Simulation summary

YAuZn3 (space group P21/m) by r2SCAN => interband contribution to ε_2 at 0.5 eV 70, interband contribution to ε_2 at 0.75 eV 61, interband contribution to ε_2 at 1 eV 46, interband contribution to ε_2 at 1.25 eV 38, interband contribution to ε_2 at 1.5 eV 34, interband contribution to ε_2 at 2 eV 21
Cs2CN2 (space group Immm, orthorhombic) by HSE06 => theoretical direct band gap 3.41 eV, theoretical SOC-corrected band gap 3.41 eV
YMgSn (space group I4/mmm, tetragonal) by r2SCAN => C_abs/V of a small sphere in water (400–700 nm) 14 μm²/μm³, C_abs/V of a small sphere in water (700–1350 nm) 7.1 μm²/μm³
La2AgZn4Ga3 (space group P-4m2, tetragonal) by r2SCAN => average Bader volume of La 23.1 Å^3, average Bader volume of Ag 21.6 Å^3, average Bader volume of Zn 17.4 Å^3, average Bader volume of Ga 20.3 Å^3
Au5Zn4In (space group P4/mmm, tetragonal) by r2SCAN => Au-5d N(E_F) per eV per Au atom 0.054, Zn-3d N(E_F) per eV per Zn atom 0.005, In-5s N(E_F) per eV per In atom 0.21, In-5p N(E_F) per eV per In atom 0.26
K3CePu2O9 (space group Cm, monoclinic) by r2SCAN => m_h* (∥ b) 2.4 m0, m*_h (22° off [10−1]) 17 m0
Ir2ZnGe (space group P4/mmm) by r2SCAN => interband contribution to ε_2 at 0.5 eV 32, interband contribution to ε_2 at 0.75 eV 26, interband contribution to ε_2 at 1 eV 28, interband contribution to ε_2 at 1.25 eV 26, interband contribution to ε_2 at 1.5 eV 22, interband contribution to ε_2 at 2 eV 18
K2Cu2US4 (space group C2/m, monoclinic) by r2SCAN => volume 22.4 A^3/atom
manganese(IV) carbonate (space group P21/c, monoclinic) by r²SCAN+U => C11 206 GPa, C12 26.1 GPa, C13 30.2 GPa, C22 42.6 GPa, C23 52.4 GPa, C33 142 GPa
Hf5Rh6Pd (space group Immm, orthorhombic) by r2SCAN => Re(ε) at 633 nm 3.0, imaginary part of the relative permittivity at 633 nm 16
RbSn2(AsO4)3 (space group R-3c, rhombohedral) by r²SCAN shifted to the HSE06 gap => ordinary-ray index of refraction at a wavelength of 589 nm 1.70, index of refraction for c-polarized light (589 nm) 1.72
CuHg2GaSe4 (space group I-42m, tetragonal) by HSE06 + SOC => average electron effective mass 0.06 m0
Y2Ir4GaGe3 (space group P-4m2, tetragonal) by r2SCAN => interband contribution to ε_2 at 3 eV 11, interband contribution to ε_2 at 5 eV 7.6
Cu3BrCl3 (space group P63/m, hexagonal) by r²SCAN+rVV10 => formation enthalpy -0.61 eV/atom
Sc4Ir3Pt (space group P4/mmm, tetragonal) by r2SCAN => spectral width of the indefinite-permittivity range 0.00 eV, mean interband ε″ (800–2500 nm) 46
ThCr2Si2-type ScCo2Si2 by r2SCAN => V_zz at the Sc nucleus -0.98 ×10²¹ V/m², electric field gradient asymmetry η at the scandium nucleus 0.00, magnitude of e²qQ/h at the Sc site 5.21 MHz, highest-frequency Sc NQR line 1.12 MHz, V_zz at the Co nucleus -1.65 ×10²¹ V/m², electric field gradient asymmetry η at the cobalt nucleus 0.00
RbAg2Be2F7 (space group R32) by r²SCAN + SOC => spin-orbit-induced spin splitting in the valence band 27 meV, conduction-band spin splitting 0.00 meV
Sr2Pd4Ge3Sb (space group P-4m2, tetragonal) by r2SCAN => CIELAB lightness L* 83, a* coordinate in CIELAB color space -5, b* coordinate in CIELAB colour space 20, C* (CIELAB color) 20
Y2MgAu3Zn4 (space group P-4m2, tetragonal) by r2SCAN => CIELAB lightness L* 81, a* coordinate in CIELAB color space 5, b* coordinate in CIELAB colour space 12, C* (CIELAB color) 13
MnNi5Rh4 (space group C2/m, monoclinic) by r2SCAN => shortest Ni–Rh distance 2.50 Å, shortest Mn–Ni distance 2.60 Å
CoPd2 (space group C2/m) by r2SCAN => average Co Bader charge 0.41 e, average Pd Bader charge -0.21 e
Fe(H2PO4)3 (space group R-3c) by HSE06 => theoretical electronic band gap 4.39 eV
Ba3Rh2Ga9 (space group Immm, orthorhombic) by r2SCAN => volume 22.6 A^3/atom
copper tetraborate (space group Cmcm, orthorhombic) by HSE06 => theoretical electronic band gap 4.34 eV